First-principles data

| Compound | Symmetry | Theory | Total magnetic moment per atom [μB/atom] |
|---|---|---|---|
| LiVF3 | R-3 | DFT (PBE) | 0.00 |